compound & symmetry & functional & result \\
\hline
Al2 Ca1 Ir2 & P4/mbm, tetragonal & DFT-r2SCAN & optical reflectivity R at 450 nm 45 %; optical reflectivity R at 550 nm 54 %; optical reflectivity R at 633 nm 52 %; optical reflectivity R at 650 nm 52 % \\
Hf2 Ir1 N2 & I4/mmm, tetragonal & DFT-r2SCAN & reflectance dip wavelength 430 nm; reflectivity at the dip wavelength 29 % \\
Co3 Rh3 Ta2 & Pmmm, orthorhombic & DFT-r2SCAN & magnetic polarization J 0.37 T; spin polarization P at the Fermi energy -74 % \\
Co3 Ti5 & P4/mmm, tetragonal & DFT-r2SCAN & ρλ product along the least favorable axis 23.2 ×10⁻¹⁶ Ω m²; spin polarization P of the electric current 19 % \\
Mn2Ge & P-62m & DFT-r2SCAN & absorption cross section per unit volume of a small sphere in water from 400 to 700 nm 17 μm²/μm³; absorption cross section per unit volume of a small sphere in water from 700 to 1350 nm 4.5 μm²/μm³ \\
La4Ag3Zn & Pmm2 & DFT-r2SCAN & magnetic polarization J 0.055 T; spin polarization P at the Fermi energy 22 % \\
SrPoO3 & P21/c & DFT-r2SCAN & occupation n_6p per Po atom 1.9; mean energy of the filled polonium 6p states measured from the valence band edge -3.74 eV; occupation n_2p per O atom 5.1; mean energy of the filled oxygen 2p states measured from the valence band edge -1.87 eV \\
Ca1 Ga1 Ir2 Si1 & P4/nmm, tetragonal & DFT-r2SCAN & imaginary dielectric function ε$_{2}$ (interband only) at 3 eV 12; imaginary dielectric function ε$_{2}$ (interband only) at 5 eV 5.7 \\